According to LAK, Ta2NbVC3 in Cm (remark: doubtful: it includes the strain energy of another functional's geometry) has an E_f of -0.62 eV per atom.